Computed values

When KNaSn2Br6 (R3) is calculated with r2SCAN meta-GGA, the conduction-band effective mass is 1.07 m₀. We ran DFT (PBEsol) on CsLaTe2O8 (P-3m1) and found that its K_0 is 16 GPa. We ran DFT (PBEsol) on CrZnSn2O6 (R3) and found that its single-crystal elastic constant C33 is 152.4 GPa, its single-crystal elastic constant C44 is 57.83 GPa, its largest local magnetic moment (spin contribution) is 2.665 Bohr magnetons, its Poisson's ratio from the Hill-averaged bulk and shear moduli is 0.316, its longitudinal wave velocity of the polycrystalline aggregate is 5.780 km/s and its shear sound speed (polycrystalline) is 2.996 km/s. When Ca2Fe2OS2F2 (I4/mmm) is calculated with HSE06 hybrid DFT, the largest local magnetic moment (spin contribution) is 3.467 Bohr magnetons. We ran PET-OMat-S+D3(BJ) (machine-learned potential) on LaYSe3 (Pnma) and found that its volume is 27 Å³/atom. We ran DFT (PBEsol) on Zn2CdC3N6 (C2/m) and found that its volume is 11 Å³/atom. When Ti3TaSn2 (P-3m1) is calculated with WC, the E_form is -0.4 eV/atom. We ran DFT-LDA on Cu2HgZrSe2Te2 (Fmm2) (+2% biaxial strain in the (100) plane) and found that its energy difference ΔE with respect to the unstrained lattice is 5.492 meV/atom and its direction-averaged in-plane stress σ_ip (positive for tension) is 1.731 GPa. We ran DFT (PBEsol) on SrZrN2 (R-3m) and found that its volume is 14 Å³/atom. We ran r2SCAN meta-GGA on Ni5Si (C2/m) and found that its calculated band-gap energy is 0.0 eV. We ran r2SCAN meta-GGA on YAlSi2 (P-3m1) (remark: doubtful) and found that its density of states within about 0.2 eV of the Fermi energy is 0.258 states/eV per atom. When MgCuAl (Cmcm) is calculated with DFT (PBEsol), the density of states within about 0.2 eV of the Fermi energy is 0.285 states/eV per atom, the shear modulus (VRH average) is 48.61 GPa, the polycrystalline Young's modulus (Hill) is 120.8 GPa, the orientationally averaged unscreened plasma frequency is 6.428 eV, the product of resistivity and electron mean free path, averaged over directions is 11.91 10⁻¹⁶ Ω m² and the Poisson's ratio from the Hill-averaged bulk and shear moduli is 0.243.